[r2SCAN+rVV10] dimerized Si(100) (2×1) with a monolayer of Cl, one on each dimer atom, surface Cl atom (bonded to Ta of the adsorbate; 2.2 Å above the adsorbate-free surface's top heavy atom) beside reacted TaF5 (turned into ClF5Ta (with Cl from the slab, on Si)), coverage 0.85 per nm² (remark: other products may be lower): Cl–Ta(ads) bond length = 2.32 Å